| compound | space group | method | remark | result |
|---|---|---|---|---|
| NbWTiC3 | P3m1 | PET-MAD-S 1.6 (machine-learned potential) | - | elastic stiffness constant C44 63.62 GPa; ν_H 0.351; polycrystalline longitudinal sound velocity 6.189 km s⁻¹; transverse elastic wave velocity in the polycrystal 2.967 km s⁻¹; Debye temperature from elastic constants 418.5 K |
| NbKRb2O4 | I-42m | SevenNet-l3i5+D3(BJ) (machine-learned potential) | - | elastic stiffness constant C44 8.50 GPa; ν_H 0.381; polycrystalline longitudinal sound velocity 3.793 km s⁻¹; transverse elastic wave velocity in the polycrystal 1.664 km s⁻¹; Debye temperature from elastic constants 195.4 K |
| NbTiSb | I4mm | MACE-MPA-0 (machine-learned potential) | - | elastic stiffness constant C44 71.84 GPa; ν_H 0.298; polycrystalline longitudinal sound velocity 5.554 km s⁻¹; transverse elastic wave velocity in the polycrystal 2.978 km s⁻¹; Debye temperature from elastic constants 373.1 K |
| Nb4AlGeC2 | P-6m2 | PET-OMat-S (machine-learned potential) | - | elastic stiffness constant C44 134.2 GPa; ν_H 0.252; polycrystalline longitudinal sound velocity 6.798 km s⁻¹; transverse elastic wave velocity in the polycrystal 3.916 km s⁻¹; Debye temperature from elastic constants 528.2 K |
| Cs2NaTaSe4 | I-42m | MACE-MPA-0+D3(BJ) (machine-learned potential) | - | elastic stiffness constant C44 6.93 GPa; ν_H 0.311 |
| In6P5As | P-4m2 | PET-OMAD-S (machine-learned potential) | - | elastic stiffness constant C44 40.90 GPa; ν_H 0.292; calculated Vickers hardness (empirical relation) 4.585 GPa; polycrystalline longitudinal sound velocity 4.586 km s⁻¹; transverse elastic wave velocity in the polycrystal 2.485 km s⁻¹; Debye temperature from elastic constants 279.2 K |
| ThMgI6 | P-31m | SevenNet-l3i5+D3(BJ) (machine-learned potential) | - | elastic stiffness constant C44 2.46 GPa; ν_H 0.277 |
| ZnAt2 | P-3m1 | BEEF-vdW | - | elastic stiffness constant C44 1.18 GPa |
| Cu2AgPSe4 | I-42m | DFT-PBEsol | - | elastic stiffness constant C44 25.14 GPa; ν_H 0.365; polycrystalline longitudinal sound velocity 4.151 km s⁻¹; transverse elastic wave velocity in the polycrystal 1.912 km s⁻¹; Debye temperature from elastic constants 231.7 K |
| Cs2SN2 | R-3m | PET-MAD-S 1.6+D3(BJ) (machine-learned potential) | - | elastic stiffness constant C44 8.19 GPa; ν_H 0.258; polycrystalline longitudinal sound velocity 2.795 km s⁻¹; transverse elastic wave velocity in the polycrystal 1.596 km s⁻¹; Debye temperature from elastic constants 171.5 K |
| AlGa2AsSb2 | P3m1 | DFT-PBEsol | - | elastic stiffness constant C44 28.79 GPa; ν_H 0.263; calculated Vickers hardness (empirical relation) 4.770 GPa; polycrystalline longitudinal sound velocity 4.426 km s⁻¹; transverse elastic wave velocity in the polycrystal 2.511 km s⁻¹; Debye temperature from elastic constants 277.8 K |
| PtMoTi2 | Fm-3m | DFT (r2SCAN) | - | elastic stiffness constant C44 78.30 GPa; ν_H 0.300; polycrystalline longitudinal sound velocity 5.676 km s⁻¹; transverse elastic wave velocity in the polycrystal 3.035 km s⁻¹; Debye temperature from elastic constants 406.1 K |
| Al7P6Sb | R3m | SevenNet-l3i5 (machine-learned potential) | - | elastic stiffness constant C44 31.46 GPa; ν_H 0.291; calculated Vickers hardness (empirical relation) 5.442 GPa; polycrystalline longitudinal sound velocity 6.750 km s⁻¹; transverse elastic wave velocity in the polycrystal 3.664 km s⁻¹; Debye temperature from elastic constants 434.8 K |
| Al5CuTi | P4/mmm | EAM (force field) | doubtful: it relaxed to a cell whose proportions differ from the given one's by over 8% | elastic stiffness constant C44 21.53 GPa; ν_H 0.387; polycrystalline longitudinal sound velocity 5.459 km s⁻¹; transverse elastic wave velocity in the polycrystal 2.344 km s⁻¹; Debye temperature from elastic constants 304.2 K |
| SnCdAgNaO4 | I-4 | SevenNet-l3i5 (machine-learned potential) | - | elastic stiffness constant C44 19.40 GPa; ν_H 0.394 |
| Al3P2As | I-4m2 | PET-MAD-S 1.6 (machine-learned potential) | - | elastic stiffness constant C44 58.96 GPa; ν_H 0.249; calculated Vickers hardness (empirical relation) 6.797 GPa; polycrystalline longitudinal sound velocity 6.902 km s⁻¹; transverse elastic wave velocity in the polycrystal 3.988 km s⁻¹; Debye temperature from elastic constants 475.5 K |
| Ga3AuMg3Ge2 | P-62m | MACE-MPA-0 (machine-learned potential) | - | elastic stiffness constant C44 17.90 GPa; ν_H 0.363; polycrystalline longitudinal sound velocity 3.646 km s⁻¹; transverse elastic wave velocity in the polycrystal 1.689 km s⁻¹; Debye temperature from elastic constants 212.8 K |
| CdY2Mg | P4mm | PET-OMat-S (machine-learned potential) | - | elastic stiffness constant C44 36.19 GPa; ν_H 0.271; polycrystalline longitudinal sound velocity 3.807 km s⁻¹; transverse elastic wave velocity in the polycrystal 2.135 km s⁻¹; Debye temperature from elastic constants 234.8 K |
| PbHgAg2Te4 | I-42m | PET-OMat-S (machine-learned potential) | - | elastic stiffness constant C44 14.78 GPa; ν_H 0.371; polycrystalline longitudinal sound velocity 2.708 km s⁻¹; transverse elastic wave velocity in the polycrystal 1.226 km s⁻¹; Debye temperature from elastic constants 124.8 K |
| InScY2N4 | P4/mmm | BEEF-vdW | - | elastic stiffness constant C44 119.4 GPa; ν_H 0.214; polycrystalline longitudinal sound velocity 7.160 km s⁻¹; transverse elastic wave velocity in the polycrystal 4.319 km s⁻¹; Debye temperature from elastic constants 593.5 K |
| AgMgSr2 | R3m | PET-OMat-S (machine-learned potential) | - | elastic stiffness constant C44 7.26 GPa; ν_H 0.326; polycrystalline longitudinal sound velocity 2.842 km s⁻¹; transverse elastic wave velocity in the polycrystal 1.444 km s⁻¹; Debye temperature from elastic constants 142.2 K |
| Al2Mo3Nb3C4 | P3m1 | PET-MAD-S 1.6 (machine-learned potential) | - | elastic stiffness constant C44 144.2 GPa; ν_H 0.245; polycrystalline longitudinal sound velocity 7.003 km s⁻¹; transverse elastic wave velocity in the polycrystal 4.071 km s⁻¹; Debye temperature from elastic constants 572.1 K |
| BSi2P | I-42d | PET-OMAD-S (machine-learned potential) | - | elastic stiffness constant C44 102.8 GPa; ν_H 0.213; calculated Vickers hardness (empirical relation) 12.68 GPa; polycrystalline longitudinal sound velocity 9.228 km s⁻¹; transverse elastic wave velocity in the polycrystal 5.574 km s⁻¹; Debye temperature from elastic constants 743.2 K |
| InTi4O2S | P-6m2 | DFT-PBEsol | - | elastic stiffness constant C44 100.4 GPa; ν_H 0.285; polycrystalline longitudinal sound velocity 6.661 km s⁻¹; transverse elastic wave velocity in the polycrystal 3.655 km s⁻¹; Debye temperature from elastic constants 515.4 K |
| ZnAgBaAs2 | I-4m2 | SevenNet-l3i5 (machine-learned potential) | - | elastic stiffness constant C44 16.45 GPa; ν_H 0.359; polycrystalline longitudinal sound velocity 3.447 km s⁻¹; transverse elastic wave velocity in the polycrystal 1.615 km s⁻¹; Debye temperature from elastic constants 187.7 K |
| CdBaSe2O6 | R-3 | SevenNet-0+D3(BJ) (machine-learned potential) | - | elastic stiffness constant C44 19.95 GPa; ν_H 0.348; polycrystalline longitudinal sound velocity 4.073 km s⁻¹; transverse elastic wave velocity in the polycrystal 1.968 km s⁻¹; Debye temperature from elastic constants 257.6 K |
| NiRhMg4 | P4/mmm | SevenNet-l3i5 (machine-learned potential) | - | elastic stiffness constant C44 40.62 GPa; ν_H 0.318; polycrystalline longitudinal sound velocity 4.375 km s⁻¹; transverse elastic wave velocity in the polycrystal 2.262 km s⁻¹; Debye temperature from elastic constants 293.3 K |
| Ga5P3Sb2 | R3m | DFT-PBEsol | - | elastic stiffness constant C44 35.09 GPa; ν_H 0.259; calculated Vickers hardness (empirical relation) 5.748 GPa; polycrystalline longitudinal sound velocity 4.902 km s⁻¹; transverse elastic wave velocity in the polycrystal 2.794 km s⁻¹; Debye temperature from elastic constants 323.6 K |
| AuNaF6 | R-3 | BEEF-vdW | - | elastic stiffness constant C44 8.09 GPa |
| Zn2Hg3Se5 | R3m | SevenNet-0 (machine-learned potential) | - | elastic stiffness constant C44 10.22 GPa; ν_H 0.372; polycrystalline longitudinal sound velocity 3.080 km s⁻¹; transverse elastic wave velocity in the polycrystal 1.390 km s⁻¹; Debye temperature from elastic constants 154.0 K |
| IrAuO2 | P6_3/mmc | SevenNet-l3i5 (machine-learned potential) | - | elastic stiffness constant C44 28.99 GPa; ν_H 0.419; polycrystalline longitudinal sound velocity 4.412 km s⁻¹; transverse elastic wave velocity in the polycrystal 1.649 km s⁻¹; Debye temperature from elastic constants 231.6 K |
| GaAl3Mn4Ge4 | I4mm | PET-OMat-S (machine-learned potential) | - | elastic stiffness constant C44 59.14 GPa; ν_H 0.291; polycrystalline longitudinal sound velocity 5.619 km s⁻¹; transverse elastic wave velocity in the polycrystal 3.048 km s⁻¹; Debye temperature from elastic constants 411.2 K |